[r²SCAN+rVV10] LiMnSb (#129): formation energy = -0.47 eV/atom
[HSEsol] KSnP (#156): formation energy = -0.38 eV/atom
[r²SCAN] Ni2ZnB (C2/m): formation energy = -0.29 eV/atom
[r²SCAN+rVV10] Nb5Se2 (I4/mmm): formation energy = -0.53 eV/atom